Simulation summary

Task: estimate the derived from r²SCAN+rVV10, and from the RPA on the lowest face (on RPBE's orbitals, with r²SCAN+rVV10's relaxation) result for cubic dimagnesium silicide.
Answer: Griffith fracture toughness (RPA) 0.414 MPa √m

Task: estimate the derived from r²SCAN+rVV10, and from the RPA on the lowest face (on RPBE's orbitals, with r²SCAN+rVV10's relaxation) result for K2NiF4-type distrontium titanate.
Answer: Griffith fracture toughness (RPA) 0.579 MPa √m

Q: What does derived from r²SCAN, and from the RPA on the lowest face (on RPBE's orbitals, with r²SCAN's relaxation) give for RbPrO2 (No. 166)?
A: The Griffith fracture toughness (RPA) is 0.376 MPa √m.

Task: estimate the derived from r²SCAN, and from the RPA on the lowest face (on RPBE's orbitals, with r²SCAN's relaxation) result for TlO(OH) (Pmn21).
Answer: Griffith fracture toughness (RPA) 0.367 MPa √m

Q: What does derived from r²SCAN+rVV10, and from the RPA on the lowest face (on RPBE's orbitals, with r²SCAN+rVV10's relaxation) give for Ba2HfO4 (No. 139)?
A: The Griffith fracture toughness (RPA) is 0.461 MPa √m.

Q: What does derived from r²SCAN+rVV10, and from the RPA on the lowest face (on RPBE's orbitals, with r²SCAN+rVV10's relaxation) give for NaSbSe2 (No. 166)?
A: The Griffith fracture toughness (RPA) is 0.188 MPa √m.

Q: What does derived from r²SCAN, and from the RPA on the lowest face (on RPBE's orbitals, with r²SCAN's relaxation) give for Be2PN3 (No. 36)?
A: The Griffith fracture toughness (RPA) is 1.266 MPa √m.